DFT results

amorphous In-Ga oxide (In:Ga = 2:1), O atom (bonded to 1 In and 3 Ga; to 3 Ga without the defect; 2.60 Å from the defect) at interstitial H (charge -1; as H on metal; nearest metals In at 1.9 Å, In at 1.9 Å, Ga at 2.3 Å, In at 3.2 Å and Ga at 3.3 Å)
functional: r²SCAN
remark: such values missed their lab check; a learned potential made the glass; usually not the lowest form at this charge
quadrupole coupling C_Q of ¹⁷O: 3.47 MHz
field-gradient asymmetry η: 0.65

non-crystalline In–Ga–Zn oxide with [In]:[Ga]:[Zn] = 10:1:1, O atom (bonded to 4 In; 3.43 Å from the defect) at interstitial H (charge +1; as a hydroxyl; nearest metals Zn at 2.5 Å, In at 2.8 Å, In at 2.9 Å, In at 2.9 Å and In at 3.0 Å)
functional: LAK on r2SCAN geometries
remark: such values missed their lab check; a learned potential made the glass
quadrupole coupling C_Q of ¹⁷O: -2.98 MHz

amorphous gallium zinc oxide with an atomic Ga:Zn ratio of 5:1, O atom (bonded to 3 Ga at 1.87 to 2.11 Å), pristine, quenched model 5
functional: r2SCAN with semicore states
remark: such values missed their lab check; a learned potential made the glass
quadrupole coupling C_Q of ¹⁷O: 3.36 MHz

a-InGaZnO4 (cooling rate 270 K/ps), O atom (bonded to 3 In and 1 Ga; 2.77 Å from the defect) at an O vacancy with one H 3.6 Å away (charge -1; as H on metal; the missing O was bonded to 2 In and 1 Ga; the metals nearest to the vacant site are Zn at 1.5 Å, In at 1.9 Å, Zn at 2.1 Å, Zn at 2.6 Å and Ga at 3.0 Å)
functional: HSE06 on r2SCAN geometries
remark: such values missed their lab check; a learned potential made the glass; metals trap two of the electrons, and in HSE06 such forms are almost never as stable as charge +1; includes a lasting rearrangement of the glass
quadrupole coupling C_Q of ¹⁷O: -1.68 MHz